RPBE predicts that a nanosheet of HfSnS<sub>2</sub>Se<sub>2</sub> (ε<sub>yy</sub> = +2%, other strain components zero, y in-plane and ⊥ shortest lattice vector) (remark: doubtful) has a vacuum work function of 6.0 eV.
DFT-PBE predicts that a nanosheet of NbW<sub>3</sub>Se<sub>8</sub> (lattice fixed to that of NbW<sub>3</sub>S<sub>8</sub>) has a vacuum work function of 5.2 eV.
DFT (LDA) gives a nanosheet of HfPtSe<sub>2</sub>Te<sub>2</sub> (remark: doubtful) a vacuum work function of 4.9 eV.
DFT-PBE predicts that a nanosheet of ReSeTe (remark: doubtful) has a vacuum work function of 3.5 eV.
HSEsol predicts that a nanosheet of MgP<sub>2</sub>ZrS<sub>6</sub> (lattice fixed to that of MgP<sub>2</sub>TiS<sub>6</sub>) (remark: doubtful: this k-mesh is coarse for a metal) has a vacuum work function of 4.1 eV.
DFT-PBEsol gives a nanosheet of HfNbSeSTe<sub>2</sub> (uniaxial ΔL/L<sub>0</sub> = +2.4% along the in-plane direction orthogonal to a shortest lattice vector) a vacuum work function of 4.8 eV.
WC gives a sheet of VSnSe4 a vacuum work function of 5.6 eV.
DFT (LDA) predicts that a nanosheet of ordered SnS<sub>1.25</sub>Te<sub>0.5</sub>Se<sub>0.25</sub> (biaxial in-plane strain ε = +0.5%) (remark: doubtful) has a vacuum work function of 5.2 eV.